Calculated properties

[HSE06] La2Ni2Au (Cmmm, #65), Ba substitutional on La, x_Ba = 12.5%: density of states within about 0.4 eV of the Fermi level = 0.551 states/eV per atom
[r2SCAN] Ta2Se3 (P21/m, #11), (110)-oriented surface, 8.9 Å thin film: electron affinity = 3.46 eV
[LDA] Mg2ScSn3 (Cmmm, #65), (010)-oriented surface, 14.3 Å thin film: work function = 3.97 eV
[LDA] Y2AgGa9 (P4/mmm, #123), neutral interstitial H, 24-site supercell: density of states within about 0.4 eV of the Fermi level = 0.330 states/eV per atom
[HSE06] TiPt4Pd3Si8 (Pm), Ga substituting for Pt (site 3 of 4), 1 in 8: substitution energy = 2.59 eV
[r²SCAN+rVV10] SnGeSe3 (P21/c): energy of formation = -0.36 eV per atom
[LDA] Cs2NiP2S6 (P21/c, #14): largest spin moment on one atom = 1.198 μB
[PBEsol+D3(BJ)] 6R-TaS2 (R3m, #160), Sb substitutional on S (site 1 of 4), sublattice concentration 1/16 (remark: doubtful: the cells may differ in a second way, such as a distortion that only some of them made, so their differences needn't come from the stated change): substitution energy = 1.95 eV
[optB88-vdW] Hf2NbS3Te3 (P3m1, #156): density of states within about 0.4 eV of the Fermi level = 0.425 states/eV per atom
[LDA] Mg4ScRh5 (P4/mmm, #123), (110)-oriented surface, 8.8 Å thin film: work function = 4.08 eV
[r2SCAN] Sr2Rh4InAs3 (C222, #21), Au substitutional on Rh (site 2 of 3), sublattice concentration 1/12: density of states within about 0.4 eV of the Fermi level = 0.587 states/eV per atom
[HSE06+D3] SnSSe (C2/m, #12), atomically thin sheet, layer count 1: ionization potential = 6.73 eV